Crystal & Space group & System & Functional & Result \\
\hline
Hf$_3$CoGe$_2$ & Pnma & - & DFT-PBEsol & density of states within about 0.4 eV of the Fermi level 0.643 states/eV per atom \\
GdOCl (gadolinium oxychloride) & P4/nmm & (100) slab, 7.8 Å thick film & DFT-PBEsol & electron affinity 3.03 eV \\